Simulation summary

compound & case & functional & remark & substitution energy (O taken from gaseous H2O minus H2, Ti returned to solid Ti) [eV] & segregation energy (from the like site 4.6 Å deep, negative if this site is favored) [eV] \\
\hline
O in place of one Ti atom 0.6 Å below the Si/Ti-terminated C54-TiSi2(131) surface & axes a < b < c, O relaxes off the site & rev-vdW-DF2 & this method missed its lab check on pure metals; metastable, as the impurity lies lower away from the site & 1.27 & -2.01 \\